DFT results

Within PBEsol, LiNbO3-type GeO3Zn [R3c, No. 161] is found to have a heat of formation of -1.62 eV atom⁻¹.
NaMoTl2F6 [Fm-3m] was studied in HSE06, where its heat of formation equals -2.39 eV atom⁻¹.
hexagonal C4SiTl4 [P63mc, No. 186] was studied in SevenNet-l3i5 (machine-learned potential), where its heat of formation equals 1.35 eV atom⁻¹.
Within MACE-MPA-0 (machine-learned potential), V3IrNi3Si5 [R3m] is found to have a heat of formation of -0.27 eV atom⁻¹.
Within SevenNet-0 (machine-learned potential), tetragonal Ba2O5Zr2 [P4/mmm, No. 123] is found to have a heat of formation of -2.91 eV atom⁻¹.
Within MACE-MPA-0 (machine-learned potential), Pb2SeTe [P3m1] is found to have a heat of formation of -0.38 eV atom⁻¹.
rhombohedral Se2Zr [R-3m, No. 166] was studied in r2SCAN+D3(BJ), where its heat of formation equals -1.57 eV atom⁻¹.
Within PET-OMat-S (machine-learned potential), tetragonal Ag4Fe11MnNi2Pd2 [I4mm, No. 107] is found to have a heat of formation of 0.17 eV atom⁻¹.